Calculated properties

Crystal	Symmetry	Case	Theory	Result
Y6Al2N	Fm-3m	-	r²SCAN+rVV10	net spin moment 0.0 Bohr magnetons per atom
KCuZnTe2	I-4m2	(102) surface	r2SCAN	surface energy σ 0.2 J m-2
IrPd7Sb8	P-3m1	-	r2SCAN	density ρ 9.69 g/cc; cohesive energy E_c 3.91 eV atom⁻¹; density of states at the Fermi energy 0.534 per eV per atom
ThPt5Si	P4/mmm	-	r2SCAN	formation energy per atom -1.0 eV atom⁻¹